Calculated properties

When C on B's site beside P on N's site in free-standing monolayer h-BN is calculated with r2SCAN+rVV10 (remark: such values missed their lab check), the transition level above valence band (+1/0) is 1.95 eV, the transition level relative to the vacuum level (+1/0) is -4.09 eV, the transition level above valence band (0/-1) is 5.00 eV and the transition level relative to the vacuum level (0/-1) is -1.04 eV. We ran DD-RSH-CAM on a Sr_{Ga} center in ZB AsGa (remark: not converged with the cell's size; spin-orbit coupling matters here, and is left out; a lower state may be missing; a charge may not be stable; this method missed its lab check) and found that its transition level above valence band (+1/0) is 0.06 eV and its transition level below conduction band (+1/0) is 1.52 eV. We ran r2SCAN with HSE06 band edges on an Al_{i} center in monoclinic HfO2 (remark: a lower state may be missing; an unsure finite-size correction; the host's gap may be too narrow; the carriers probably lie mostly on the host's atoms) and found that its transition level above valence band (+3/+1) is 4.37 eV and its transition level below conduction band (+3/+1) is 1.31 eV. We ran r2SCAN with HSE06 band edges on a Be_{Si} center in diamond cubic Si and found that its transition level above valence band (-1/-2) is 0.47 eV and its transition level below conduction band (-1/-2) is 0.67 eV. We ran DD-RSH-CAM on a Pt_{Al} center in alpha-Al2O3 in #167 (remark: spin-orbit coupling matters here, and is left out; less sure for a partly filled d or f shell; a charge may not be stable; the host's gap may be too wide) and found that its transition level above valence band (-1/-2) is 7.49 eV, its transition level below conduction band (-1/-2) is 2.49 eV, its transition level above valence band (-2/-3) is 7.63 eV and its transition level below conduction band (-2/-3) is 2.35 eV. When a Ni_{Be} center in wurtzite BeO is calculated with r2SCAN with HSE06 band edges (remark: less sure for a partly filled d or f shell; the carriers may be the host's own; a charge may not be stable; the host's gap may be too narrow; this method missed its lab check), the transition level above valence band (+2/+1) is 0.34 eV and the transition level below conduction band (+2/+1) is 9.22 eV. When a Ru_{Ti} center in cubic O3SrTi is calculated with DD-RSH-CAM (remark: less sure for a partly filled d or f shell; a charge may not be stable), the transition level above valence band (+3/+2) is 0.51 eV, the transition level below conduction band (+3/+2) is 3.76 eV, the transition level above valence band (+2/+1) is 0.64 eV and the transition level below conduction band (+2/+1) is 3.63 eV. When a Si_{i} center in AlAs4In3 in #215 (an ordered alloy) is calculated with DD-RSH-CAM (remark: a lower state may be missing; spin-orbit coupling matters here, and is left out; this method missed its lab check), the transition level above valence band (+2/0) is 1.12 eV and the transition level below conduction band (+2/0) is 0.04 eV. When GaP (F-43m) is measured, the defect level above the valence band is 0.07 eV (for Zn, acceptor, approximate). When GaP (zincblende, F-43m) is measured, the defect level above the valence band is 0.0697 eV (for Zn, acceptor, Ga site). We ran DD-RSH-CAM + a hydrogenic model with r2SCAN's band mass on a Zn_{Ga} center in zinc-blende GaP (remark: this method missed its lab check) and found that its transition level above valence band (0/-1) is 0.06 eV and its transition level below conduction band (0/-1) is 2.25 eV. We ran DD-r2SCAN on a Ru_{Ga} center in hexagonal GaN (net spin 1 μB at charge 0 and 2 μB at charge -1, in a metastable form at charge -1) (remark: a lower electronic state was found) and found that its transition level above valence band (0/-1) is 3.19 eV and its transition level below conduction band (0/-1) is 0.50 eV. We ran r2SCAN with HSE06 band edges on a Gd_{C} center in 4H-CSi (on the 2a site with 4 Si neighbours at a mean 1.89 Å) (remark: a charge may not be stable; an unsure finite-size correction; the host's gap may be too narrow; this method missed its lab check; 4f levels left out) and found that its transition level above valence band (+5/+4) is 0.05 eV and its transition level below conduction band (+5/+4) is 3.09 eV. We ran DD-RSH-CAM on interstitial Ti in Si2ON2 in Cmc21 (remark: a lower state may be missing; less sure for a partly filled d or f shell; the host's gap may be too wide; this method missed its lab check) and found that its transition level above valence band (+3/+2) is 1.39 eV, its transition level below conduction band (+3/+2) is 6.71 eV, its transition level above valence band (+2/+1) is 4.98 eV, its transition level below conduction band (+2/+1) is 3.13 eV, its transition level above valence band (+1/-1) is 6.09 eV and its transition level below conduction band (+1/-1) is 2.02 eV. We ran DD-RSH-CAM on an Au_{Mo} center in molybdenite (MoS2) in #194 (remark: spin-orbit coupling matters here, and is left out; less sure for a partly filled d or f shell) and found that its transition level above valence band (0/-1) is 0.69 eV and its transition level below conduction band (0/-1) is 0.78 eV. We ran r2SCAN with HSE06 band edges on a Ni_{Al} center in Al7InN8 in #8 (an ordered alloy, on the 2a site with 4 N neighbours at a mean 1.91 Å) (remark: less sure for a partly filled d or f shell; a charge may not be stable; the host's gap may be too narrow; this method missed its lab check) and found that its transition level above valence band (-1/-2) is 4.36 eV and its transition level below conduction band (-1/-2) is 0.17 eV. We ran HSE06 on Ni interstitial within a freestanding 2H-MoSe2 monolayer (remark: the same atoms are lower as another defect; such values missed their lab check) and found that its transition level above valence band (+1/0) is -0.20 eV, its transition level below conduction band (+1/0) is 2.18 eV, its transition level relative to the vacuum level (+1/0) is -5.93 eV, its transition level above valence band (0/-1) is 1.85 eV, its transition level below conduction band (0/-1) is 0.13 eV and its transition level relative to the vacuum level (0/-1) is -3.87 eV. We ran dielectric-dependent range-separated hybrid r2SCAN on a freestanding GaS monolayer with two adjacent S vacancies in the same S plane (remark: such values missed their lab check) and found that its transition level above valence band (+2/+1) is 0.61 eV, its transition level below conduction band (+2/+1) is 3.68 eV, its transition level relative to the vacuum level (+2/+1) is -6.73 eV, its transition level above valence band (+1/0) is 1.15 eV, its transition level below conduction band (+1/0) is 3.14 eV and its transition level relative to the vacuum level (+1/0) is -6.18 eV.